{"formula": "KLa2AuTe6", "sg": "P4/nmm", "xc": "DFT-r2SCAN", "density [g/cc]": 6.69, "energy relative to competing phases [meV atom⁻¹]": 45, "atomization energy per atom [eV per atom]": 3.77, "Fermi-level density of states [per eV per atom]": 0.23}